DFT results

trigonal Rh2Ga2Ge (rhodium gallium germanide) (space group P-3m1, trigonal), (10-10) slab, 10.7 Å film
functional: N12
DOS within ~0.2 eV of EF: 0.553 states/eV per atom

tetragonal intermetallic V2Sn(110) surface (space group I4/mmm, tetragonal), 11.4 Å film
functional: PBEsol
DOS within ~0.2 eV of EF: 1.155 states/eV per atom

orthorhombic intermetallic VIr5 (space group Cmmm, orthorhombic)
functional: vdW-DF2
DOS within ~0.2 eV of EF: 0.651 states/eV per atom

TaMoS3Se (space group Pmc21), sheet, 1 layer
functional: r²SCAN+D3(BJ)
DOS within ~0.2 eV of EF: 0.369 states/eV per atom

monoclinic intermetallic Ta5Mo(100) surface (space group C2/m, monoclinic), 19.6 Å film
functional: HSE12
DOS within ~0.2 eV of EF: 0.651 states/eV per atom

BiSb2Te4 (space group R-3m), sheet, 2 layers
functional: HSE03
DOS within ~0.2 eV of EF: 0.391 states/eV per atom

V5Ru2Fe (space group I4/mmm), (100) surface, 10.3 Å film
functional: HISS
DOS within ~0.2 eV of EF: 0.502 states/eV per atom

orthorhombic CuSrO2(100) surface, 7.2 Å film
functional: PBEsol
DOS within ~0.2 eV of EF: 0.232 states/eV per atom

tetragonal HoFe2B2 (holmium iron boride) (space group I4/mmm, tetragonal), (100) slab, 3.6 Å film
functional: PBEsol+SOC
DOS within ~0.2 eV of EF: 1.198 states/eV per atom
maximum site-projected spin moment: 3.324 μ_B
highest atom-resolved orbital moment mL in absolute value: 3.651 μ_B

monoclinic MgHf2S4 (magnesium hafnium sulfide) (space group C2/m, monoclinic), (110) slab, 10.2 Å film
functional: PBEsol
DOS within ~0.2 eV of EF: 0.296 states/eV per atom

tetragonal TiSiSb(100) surface (space group P4/nmm, tetragonal), 5.4 Å film
functional: r²SCAN+D3(BJ)-ATM
DOS within ~0.2 eV of EF: 0.708 states/eV per atom

HfPt2Au (space group P4/mmm)
functional: r2SCAN
DOS within ~0.2 eV of EF: 0.254 states/eV per atom
mean Fermi velocity ⟨vF⟩: 7.814 10⁵ m/s

intermetallic PdCu3, thin (100)-oriented layer, about 7 Å thick, with Cd for the outermost Cu
functional: r2SCAN
DOS within ~0.2 eV of EF: 0.372 states/eV per atom

CaCu2Al2 (space group P4/nmm)
functional: LDA
remark: doubtful
DOS within ~0.2 eV of EF: 0.448 states/eV per atom

orthorhombic intermetallic PtAg2Cu3(110) surface (space group Pmmm, orthorhombic), 6.6 Å film
functional: r2SCAN
DOS within ~0.2 eV of EF: 0.321 states/eV per atom

monoclinic intermetallic V9Ir(100) surface (space group C2/m, monoclinic), 12.0 Å film
functional: r2SCAN
DOS within ~0.2 eV of EF: 1.269 states/eV per atom

CaLaRh4In2 (space group P-6m2), (11-20) surface, 11.3 Å film
functional: optB88-vdW
DOS within ~0.2 eV of EF: 0.744 states/eV per atom

orthorhombic intermetallic La2Rh2Ga(110) surface (space group Cmce, orthorhombic), 5.1 Å film
functional: PBEsol
DOS within ~0.2 eV of EF: 0.871 states/eV per atom

rhombohedral intermetallic BaAg2Al (space group R-3m, rhombohedral)
functional: HISS+SOC
DOS within ~0.2 eV of EF: 0.461 states/eV per atom
mean Fermi velocity ⟨vF⟩: 6.766 10⁵ m/s

Ta8Co (space group I4/mmm), (110) surface, 13.5 Å film
functional: N12
DOS within ~0.2 eV of EF: 1.013 states/eV per atom

tetragonal MgLaIrGe2 (magnesium lanthanum iridium germanide) (space group I-4m2, tetragonal), (100) slab, 12.5 Å film
functional: BEEF-vdW
DOS within ~0.2 eV of EF: 0.540 states/eV per atom

cubic intermetallic ScTiCo2(110) surface (space group Fm-3m, cubic), 4.3 Å film
functional: PBEsol
DOS within ~0.2 eV of EF: 1.010 states/eV per atom
maximum site-projected spin moment: 0.000 μ_B

hexagonal Ti2ZnN (titanium zinc nitride) (space group P63/mmc, hexagonal)
functional: GAM
DOS within ~0.2 eV of EF: 0.520 states/eV per atom

monoclinic V2O3 (vanadium sesquioxide) (space group C2/m, monoclinic), (100) slab, 5.0 Å film
functional: HSE06
DOS within ~0.2 eV of EF: 0.238 states/eV per atom

orthorhombic intermetallic Zr3Sn(001) surface (space group Cmcm, orthorhombic), 7.7 Å film
functional: r²SCAN+SOC
DOS within ~0.2 eV of EF: 1.282 states/eV per atom

ZrCr6Ge6 (space group P6/mmm), (10-11) surface, 3.8 Å film
functional: PBEsol
DOS within ~0.2 eV of EF: 0.517 states/eV per atom

intermetallic CoPt5, thin (110)-oriented layer, about 8 Å thick ({100} on the underlying cubic axes), with Ir for the outermost Co
functional: HSE06
DOS within ~0.2 eV of EF: 0.537 states/eV per atom
electron spin polarization in an energy window around EF: 0.66 %
maximum site-projected spin moment: 2.465 μ_B

Ge3Se4 (space group C2/m), (110) surface, 3.6 Å film
functional: LDA
remark: doubtful
DOS within ~0.2 eV of EF: 0.453 states/eV per atom

rhombohedral Hf2PSe(11-20) surface (space group R3m, rhombohedral), 5.4 Å film
functional: vdW-DF3-opt2
DOS within ~0.2 eV of EF: 0.505 states/eV per atom

monoclinic V3Se4 (vanadium selenide) (space group C2/m, monoclinic)
functional: HSE06
remark: not the ground state
DOS within ~0.2 eV of EF: 0.135 states/eV per atom
electron spin polarization in an energy window around EF: 17.43 %
maximum site-projected spin moment: 2.110 μ_B

tetragonal intermetallic Mg5Zn4(100) surface (space group I4/mmm, tetragonal), 13.1 Å film
functional: LDA
DOS within ~0.2 eV of EF: 0.396 states/eV per atom

Pd2AuBi4 (space group R-3m)
functional: LDA
DOS within ~0.2 eV of EF: 0.416 states/eV per atom